melt-quenched amorphous InGaZnO4 (quench rate 3 K/ps), O atom (of a hydroxyl; neighbours Ga at 1.84 Å (which has 4 O), Zn at 2.00 Å (5 O); H at 1.001 Å; 1.0 Å from the defect) at interstitial H (charge -1; as a hydroxyl; nearest metals Ga at 2.2 Å, In at 2.5 Å, Zn at 2.6 Å, Ga at 2.7 Å and Ga at 2.8 Å) by HSE06 on r2SCAN geometries (remark: such values missed their lab check; a learned potential made the glass; it may ionize in a larger cell; metals trap two of the electrons, and in HSE06 such forms are almost never as stable as charge +1; includes a lasting rearrangement of the glass) => quadrupole coupling C_Q of ¹⁷O 6.16 MHz, field-gradient asymmetry η 0.48